{"compound": "a Si dangling bond (backed by three N) with added H near the interface of Si3N4 on GaN(1-100)", "system": "4.5 Å into the amorphous Si3N4 from interface 1", "method": "hybrid DFT (HSE06)", "remark": "one site in one model; the glass itself may hold the carrier; a lower structure may be missing; involves a charge at which the stack's own anions bond to each other; this method missed its lab check", "(+2/+1) charge transition level above the VBM of GaN [eV]": 0.91, "(+2/0) charge transition level above the VBM of GaN [eV]": 0.92}
{"compound": "N vacancy near the interface of SiO2 on the polar faces of GaN", "system": "3.9 Å from the SiO2/Ga-face GaN(0001) interface (interface 1), on the GaN side", "method": "TASK", "remark": "one site in one model; a metastable level in HSE06; the same calculation in HSE06 missed its lab check", "(+3/+2) charge transition level above the VBM of GaN [eV]": 0.11}
{"compound": "H interstitial near where Al2SiO5 meets the (0001) face of GaN", "system": "2.4 Å into the GaN from interface 2, the N face, (000-1), of GaN against Al2SiO5, bonded to 1 Ga + 1 N at charge +1, bonded to 2 Ga at charge -1", "method": "HISS", "remark": "one site in one model; a metastable level in HSE06; the same calculation in HSE06 missed its lab check", "(0/-1) charge transition level above the VBM of GaN [eV]": 2.22}
{"compound": "interstitial H near the interface of pseudomorphic Al0.5Ga0.5N on GaN(0001)", "system": "2.6 Å into the Al0.5Ga0.5N from interface 2, the N face, (000-1), of GaN against Al0.5Ga0.5N, bonded to 1 Ga + 1 N at charge +1, bonded to 1 Al + 2 Ga at charge -1", "method": "DFT (r2SCAN)", "remark": "one site in one model; one charge is only metastable; the same calculation in HSE06 missed its lab check", "(+1/0) charge transition level above the VBM of GaN [eV]": 2.90}
{"compound": "Ga vacancy near the interface between HfO2 and GaN(0001)", "system": "6.1 Å into GaN from interface 1, Ga-face GaN (0001) / HfO2, 4-fold N coordination", "method": "TASK", "remark": "one site in one model; a metastable level in HSE06; not converged with the cell's size; the same calculation in HSE06 missed its lab check", "(-2/-3) charge transition level above the VBM of GaN [eV]": 1.26}
{"compound": "C on N's site with added H near the interface of pseudomorphic Al0.25Ga0.75N on GaN(0001)", "system": "4.2 Å into the GaN from interface 1, the Ga face, (0001), of GaN against Al0.25Ga0.75N", "method": "hybrid DFT (HSE06)", "remark": "one site in one model; one charge is only metastable; the passivant doesn't stay bonded at the defect; this method missed its lab check", "(+1/0) charge transition level above the VBM of GaN [eV]": -0.38}
{"compound": "C on N's site with added H near the interface of Al2O3 on GaN(0001)", "system": "6.1 Å from the Al2O3/N-face GaN(000-1) interface (interface 2), on the GaN side", "method": "hybrid DFT (HSE06)", "remark": "one site in one model; one charge is only metastable; the passivant doesn't stay bonded at the defect; this method missed its lab check", "(+1/0) charge transition level above the VBM of GaN [eV]": -0.34}